monoclinic HfO2 [P21/c], Lu on Hf's site next to S on O's site, charge +3, at a 3-fold site of O, C1 symmetry, local vibrational mode: the 2nd highest of 2, mainly a stretch of O-S
functional: PBEsol at r2SCAN's lattice
remark: its lab check passed, but had no case like this; may lie within the host's longitudinal optical band
harmonic vibrational wavenumber: 819 1/cm

monolayer α-In2Se3-type Al2Se2Te whose planes run Se, Al, Se, Al, Te from the bottom, optimized from a polar initial structure, lower metal tetrahedrally and upper metal octahedrally coordinated
functional: r²SCAN
remark: not checked against measurements
valence-band maximum (VBM) vs. vacuum above the slab: -5.451 eV
conduction band edge Ec relative to the vacuum level on the upper side: -4.740 eV

reaction Al(N(CH3)2)(Me-amd)* → Al(N(CH3)2)* + Me-amd* on Al-terminated NiAl(100), Me-amd: N,N'-dimethylacetamidinate
functional: harmonic transition-state theory on r2SCAN+rVV10//rev-vdW-DF2
remark: the same calculation in rev-vdW-DF2 missed its lab check on barriers
log10 of the rate constant of the forward reaction in s⁻¹ at 200 °C: 6.2
log10 of the rate constant of the forward reaction in s⁻¹ at 300 °C: 7.8
log10 of the rate constant of the forward reaction in s⁻¹ at 400 °C: 8.9
common logarithm of the rate constant of the back reaction in s⁻¹ per site, at 300 °C and unit coverages: 6.1

HI(ads) → H(ads) + I(ads) over Ru(0001) at 2.0 nm⁻² CH2CHCHCH2 precoverage, periodic surface cell of 1.02 square nanometres
functional: harmonic transition-state theory on optB88-vdW//rev-vdW-DF2
remark: the same calculation in rev-vdW-DF2 missed its lab check on clean surfaces' barriers
log10 of the rate constant of the forward reaction in s⁻¹ at 200 °C: 11.1
log10 of the rate constant of the forward reaction in s⁻¹ at 300 °C: 11.4
log10 of the rate constant of the forward reaction in s⁻¹ at 400 °C: 11.6
common logarithm of the rate constant of the back reaction in s⁻¹ per site, at 300 °C and unit coverages: -9.0

bare, unpassivated (001) surface of the C54 polymorph of TiSi2, surface Ti atom (bonded to 8 Si, and to Cl and W of the adsorbate; level with the adsorbate-free surface's top heavy atom; one of 2 alike) beside intact adsorbed WCl5, θ = 0.64 nm⁻²
functional: r2SCAN ΔSCF on r2SCAN+rVV10 geometries
remark: its lab check passed, but had no case like this; the thin slab distorts; the surface is metastable, as it has a lower form; at best metastable, as a reacted form is lower
Ti 2p3/2 BE shift from the substrate signal: 0.41 eV
initial-state term of ΔEB(Ti 2p3/2) relative to the substrate line: 0.92 eV
core-hole screening contribution to the Ti 2p3/2 BE shift relative to the substrate signal: -0.51 eV

alpha-Al2O3, complex of Cl replacing O and Ge replacing Al, charge +1, spin 1/2, about C1 symmetry, nucleus: Cl with 3 Al at 2.12 to 2.25 Å and 1 Ge at 2.38 Å, part of the defect, 2.38 Å from the atom with the most spin
functional: HSE
remark: this charge is never the stable one; the isotropic part lacks core polarization; in a test radical the isotropic part was over 25% off the all-electron value
³⁵Cl A-tensor eigenvalue with the smallest absolute value: 28.2 MHz
³⁵Cl principal hyperfine coupling constant of intermediate magnitude: 28.5 MHz
largest-magnitude principal value of the ³⁵Cl hyperfine tensor: 59.0 MHz

zinc-blende Si0.5Ge0.5, Cu replacing Si, ordered compound, not a random alloy, M_tot(q = -2) = 1 μB, M_tot(q = -3) = 0 μB
functional: r²SCAN
remark: one charge would lose its carrier to a band; this method missed its lab check
charge-state transition level (2−/3−) referenced to the VBM: 0.87 eV
charge-state transition level (2−/3−) under the CBM: -0.09 eV

vapor-phase ligand metathesis of ReF6 with AlH(CH3)2 giving ReHF5 and Al(CH3)2F
functional: ωB97M-V//ωB97X-D3(BJ)
transmission coefficient κ (Eckart tunneling, highest TS, 100 °C): 1
transmission coefficient κ (Eckart tunneling, highest TS, 200 °C): 1
transmission coefficient κ (Eckart tunneling, highest TS, 300 °C): 1
transmission coefficient κ (Eckart tunneling, highest TS, 400 °C): 1

Hf–N bond cleavage in Hf(OH)3-NHHf(OH)3 (a cluster model of an oxidized hafnium nitride surface) by H3PO4 in aqueous solution, 3 additional explicit H₂O, etchant at 1 mol L⁻¹, path starting with binding of the new group at the metal center
functional: ωB97M-V/SMD//B3LYP-D4
remark: this method missed its lab check; the change with temperature is unreliable; another path, with a much lower barrier, may be taken instead; rough, as its top isn't a saddle; the metal has fewer neighbors than in many solids, so may react far more easily than its film; the metal may hold too few waters; ωB97M-V's barriers on metals are below measured ones; forms with a further bridge, which can be much lower, were left out
free energy of activation ΔG_act (80 °C, max. rise from reactants or any prior minimum): 60.8 kJ/mol
log10 k (Eyring, per bond, k in s⁻¹, 80 °C, 1 M etchant): 3.9
free energy of activation ΔG_act (160 °C, max. rise from reactants or any prior minimum): 59.2 kJ/mol
log10 k (Eyring, per bond, k in s⁻¹, 160 °C, 1 M etchant): 5.8

bare Al(111) substrate, ordered monolayer of the thiol C11H22S (R-SH → RS* + ½ H2, R = undec-10-enyl), packing density 4.15 molecules/nm², 2 per supercell
functional: optB88-vdW on rev-vdW-DF2 geometries
remark: this kind of calculation missed its lab check; such changes were mostly too negative; noisy by about 0.05 eV; a thicker slab binds a little more weakly
ΔWF upon coating: -0.47 eV

amorphous oxide with a metal composition of In:Ga:Zn = 5:1:6, O atom (bonded to 1 In and 3 Zn; 3.82 Å from the defect) at interstitial H (charge +1; as a hydroxyl; nearest metals Zn at 2.4 Å, In at 2.5 Å, In at 2.6 Å, In at 2.7 Å and In at 3.0 Å)
functional: r²SCAN
remark: not checked against measurements; a learned potential made the glass; the structure isn't a minimum in HSE06; without the cell's charged background, about 0.2 eV higher per unit of positive charge; with the core hole its sign may differ
initial-state chemical shift of the O 1s binding energy from its mean in the defect-free film: 0.55 eV
initial-state O 1s core-level shift (CLS) from the same atom's binding energy in the pristine structure: 0.12 eV

reaction Ta(Cp)* → Ta* + (Cp)* on Si-terminated TaSi2(10-12) precovered with 15.7 Si per nm², periodic surface cell of 1.53 square nanometres
functional: optB88-vdW//rev-vdW-DF2
remark: the same calculation in rev-vdW-DF2 missed its lab check on clean surfaces' barriers; the surface itself rearranges; the layer rearranges into a lower form than its reference; an adsorbed state may be short-lived; the layer has a lower arrangement that the search missed; the layer is metastable; DFT didn't follow the whole path
transition-state energy relative to the separately adsorbed products: 2.40 eV

In-Zn-O in the amorphous phase (In:Zn at. ratio 5:1), O atom (bonded to 2 In and 1 Zn at 1.94 to 2.08 Å), quenched sample no. 3, free of defects
functional: LAK on r2SCAN geometries
remark: such values missed their lab check; a learned potential made the glass
¹⁷O C_Q: 3.69 MHz

In-Ga-O in the amorphous phase (In:Ga at. ratio 2:1), O atom (bonded to 4 In; 3.87 Å from the defect) at an O vacancy (charge +2; the missing O was bonded to 4 In; nearest metals In at 2.3 Å, In at 2.4 Å, In at 2.5 Å, In at 2.8 Å and In at 3.0 Å)
functional: r²SCAN
remark: such values missed their lab check; a learned potential made the glass
¹⁷O C_Q: -2.87 MHz
EFG tensor asymmetry: 0.80

bixbyite In2O3 [Ia-3], La on In's site, C2-symmetric In site, charge +2, no free-carrier scattering, 1e20 defects/cm³
functional: HSE06 (partly with r2SCAN force constants) + T-matrix and Boltzmann transport
remark: the same calculation in r2SCAN missed its lab check on dopants that give free carriers
lattice thermal conductivity at 300 K with defect scattering from the mass difference only: 12.7 W/(m·K)

RhCl(PF3)2(a) → RhCl(PF3)(a) + PF3(a) on Rh(211) precovered with 7.3 × 10¹⁴ CO/cm², periodic surface cell of 1.78 square nanometres
functional: harmonic transition-state theory on rev-vdW-DF2
remark: this method missed its lab check on clean surfaces' barriers; it may split as it lands; may be too fast, as any rise to the separated fragments isn't counted
log10 of the rate constant of the forward reaction in s⁻¹ at 200 °C: 11.5
log10 of the rate constant of the forward reaction in s⁻¹ at 300 °C: 11.7
log10 of the rate constant of the forward reaction in s⁻¹ at 400 °C: 11.8

5-fold site on the ScF3(100) surface, reaction Sc* + 3 F* + THF(g) → Sc vacancy + ScF3(THF)(g) at a top Sc atom (originally bonded to 5 F), in-plane supercell area: 1.62 nm2
functional: HSE06-D3(BJ)//r2SCAN+rVV10
remark: not checked against measurements; includes a rearrangement of the surface; the vacancy's form may be peculiar to r2SCAN+rVV10
overall reaction energy per removed atom: 4.37 eV

reaction Ir(MeCp)(chd)* → Ir(cyclo[C(CH2)CHCHCHCH])(chd)* + H* on Ir(211) precovered with 5.5 H per nm², 1.82 nm² cell, chd: 1,3-cyclohexadiene
functional: RPBE//rev-vdW-DF2
remark: it binds differently on the clean surface
change in transition-state energy from the clean surface, with both energies relative to the gas: 0.81 eV

the gas-phase protolysis Cu(dmap)2 + N2H4 → Cu(NH2NH)(dmap) + Hdmap, Hdmap: 1-dimethylamino-2-propanol, dmap: 1-dimethylamino-2-propoxide
functional: transition-state theory with Eckart tunneling on PBE0-D3(BJ)//ωB97X-D3(BJ)
remark: the same calculation in ωB97M-V missed its lab check on rates
log10(k∞/cm³ molecule⁻¹ s⁻¹) at 100 °C: -19.7
log10(k∞/cm³ molecule⁻¹ s⁻¹) at 200 °C: -18.0
log10(k∞/cm³ molecule⁻¹ s⁻¹) at 300 °C: -17.4
log10(k∞/cm³ molecule⁻¹ s⁻¹) at 400 °C: -17.0

In-Ga-O in the amorphous phase (In:Ga at. ratio 3:1), In atom (neighbours O at 2.05, 2.13, 2.21 and 2.33 Å; H at 1.79 Å; nearest metal In at 3.14 Å; 1.79 Å from the defect) at interstitial H (charge -1; as H on metal; nearest metals In at 1.8 Å, Ga at 2.1 Å, In at 2.7 Å, In at 2.9 Å and In at 3.3 Å)
functional: r²SCAN
remark: such values missed their lab check, which had only other elements; a learned potential made the glass; usually not the lowest form at this charge; the sign means little, as η is near 1
C_Q (e²qQ/h) of ¹¹⁵In: 373 MHz
EFG tensor asymmetry: 0.95

tantalum-doped 2H-MoTe2 (P63/mmc) at a doping level of 5.4×10²⁰ atoms/cm³ (4.17% Mo-site substitution), bulk layered phase, periodic dopants (q = 0), cell fixed to the undoped r2SCAN+rVV10 lattice
functional: r2SCAN+rVV10
remark: not checked against measurements; rough, as the carriers share unlike valleys
average linear lattice strain if the cell were allowed to relax: -0.006 %
stress-free strain along c: -0.563 %
basal-plane strain upon cell relaxation: 0.273 %
Δa/a per unit doping concentration: -0.11 Å3
calculated energy gap change attributable purely to doping-induced lattice strain: -0.037 eV

amorphous oxide with a metal composition of In:Ga:Zn = 1:3:6, Zn atom (bonded to 4 O and 1 H; to 4 O without the defect; 1.86 Å from the defect) at an O vacancy with one H 3.6 Å away (charge -1; as H on metal; the missing O was bonded to 4 Zn; the metals nearest to the vacant site are Zn at 1.6 Å, In at 1.6 Å, Zn at 1.9 Å, Zn at 3.3 Å and Zn at 3.5 Å)
functional: LAK on r2SCAN geometries
remark: such values missed their lab check; a learned potential made the glass; metals trap two of the electrons, and in HSE06 such forms are almost never as stable as charge +1
⁶⁷Zn NQCC (C_Q): -17.5 MHz

Mo [Im-3m], O_i–S_Mo defect pair, 108-atom host supercell
functional: r²SCAN
remark: not checked against measurements; the interaction reaches far, so further shells and periodic images may matter; only an order of magnitude, with no vibrational entropy
base-10 logarithm of the mass-action constant for pair formation at 100 °C (dilute solution, concentrations per host atom): 24.0
base-10 logarithm of the mass-action constant for pair formation at 400 °C (dilute solution, concentrations per host atom): 13.1

clean Pd(111) surface after uptake of 7.6 Br atoms/nm², removal of one surface atom as PdBr2(g), in-plane supercell area: 0.79 nm2
functional: r2SCAN+rVV10
remark: not checked against measurements; a rebuilt layer, which a real surface needn't reach; an upper bound; its electronic state is in doubt; r2SCAN+rVV10's magnetism here may be an artefact
energy of removal at the most favourable site found, using surface ligands where any are needed: 3.13 eV

bulk AlSb (F-43m) in which 1.56% of the aluminum sites are occupied by magnesium (impurity density 2.7×10²⁰ cm⁻³), without spin-orbit coupling, r2SCAN+rVV10 cell size and shape kept as before doping, periodically spaced neutral dopants
functional: r²SCAN
remark: the same calculation in HSE06 missed its lab check
calculated bandgap shift of the undoped host with the same number of holes and a uniform compensating background: 0.009 eV
Drude effective mass of the pure host with as many valence-band holes on a homogeneous negative background: 0.401 m0
unscreened plasmon energy of the undoped host at matched hole density in a homogeneous neutralizing background: 0.959 eV

S-site OH2 substitutional in a freestanding trigonal-prismatic (2H) MoS2 monolayer
functional: dielectric-dependent range-separated hybrid r2SCAN
remark: the same atoms are lower as another defect; a charge is only barely stable; such values missed their lab check
charge-state transition level (0/−) referenced to the VBM: 2.74 eV
charge-state transition level (0/−) under the CBM: 0.01 eV
(0/-1) charge transition level relative to the vacuum level: -3.92 eV

monoclinic ZrO2, Mo replacing Zr, charge -1, spin 3/2, about C1 symmetry, nucleus: O with 2 Zr at 2.04 to 2.08 Å and 1 Mo at 2.06 Å, 2.06 Å from the atom with the most spin
functional: HSE
remark: the sign means little, as η is near 1
¹⁷O NQCC: -1.39 MHz
asymmetry parameter of the electric-field-gradient (EFG) tensor: 0.93

anatase TiO2, Cr replacing Ti, charge +2, spin 1, about Cs symmetry, nucleus: Ti with 6 O at 1.86 to 2.02 Å, 3.0 Å from the atom with the most spin, mean of 2 alike
functional: PBEsol on HSE06 geometries
remark: a lower, rearranged state exists; the ground state is unsure; not a gapped ground state in this method
net unpaired spin inside the atomic Voronoi polyhedron: 0.011 electrons

clean TiN(100), O atom (in C9H21O3Ti; bonded to C and Ti, and to Ti of the surface; one of 3 alike) of the adsorbed product of the step Ti(OiPr)4 → Ti(OiPr)3* + OiPr*, θ = 0.86 nm⁻²
functional: r2SCAN ΔSCF on r2SCAN+rVV10 geometries
remark: not checked against measurements; not fully relaxed in its magnetic state; the product may have lower forms; the hole is probably overscreened in this small cell
core-level O 1s binding-energy shift (relative to O bonded to C and Ti in gaseous Ti(OiPr)4, after adding the adsorbate-free surface's work function): -1.31 eV
final-state (screening) part of the O 1s shift (relative to O bonded to C and Ti in gaseous Ti(OiPr)4, after adding the adsorbate-free surface's work function): -1.89 eV

Ga-Zn-O in the amorphous phase (Ga:Zn at. ratio 1:5), Zn atom (bonded to 4 O; 3.59 Å from the defect) at interstitial H (charge -1; as a hydroxyl; nearest metals Ga at 2.4 Å, Zn at 2.4 Å, Zn at 2.8 Å, Zn at 3.0 Å and Zn at 3.1 Å)
functional: HSE06 on r2SCAN geometries
remark: such values missed their lab check; a learned potential made the glass; metals trap two of the electrons, and in HSE06 such forms are almost never as stable as charge +1; includes a lasting rearrangement of the glass
⁶⁷Zn NQCC (C_Q): 21.8 MHz

Al2O3-covered GaN(0001), O atom (bonded to 4 Ga at 1.97 to 2.19 Å; 0.1 Å from the defect's centre; 1.5 Å into the GaN from the interface at the Ga face (0001) of GaN) at an N vacancy (charge +1; 1.5 Å into the GaN from the interface at the Ga face (0001) of GaN) in a stack
functional: PBEsol ΔSCF on HSE06 geometries
remark: atoms' shifts narrowly missed their lab check; one small model of the interface; the glass has partly ordered; includes a wider rearrangement of the stack; atoms move off their sites
O 1s core-level shift (CLS) referenced to the same atom in the defect-free cell: 0.40 eV
initial-state contribution to the O 1s core-level shift relative to the same atom without the defect: 1.50 eV
ΔEB^final(O 1s), screening term only, vs. the same atom without the defect: -1.10 eV

amorphous InGaZnO4 of low density (5.53 g/cm³), O atom (bonded to 1 Ga and 2 Zn; to 1 Ga and 3 Zn without the defect; 3.27 Å from the defect) at interstitial H (charge +1; as a hydroxyl; nearest metals Zn at 2.4 Å, Ga at 2.7 Å, Zn at 2.8 Å, Ga at 2.8 Å and Zn at 2.9 Å)
functional: r²SCAN
remark: such values missed their lab check; a learned potential made the glass
¹⁷O C_Q: 3.85 MHz
EFG tensor asymmetry: 0.38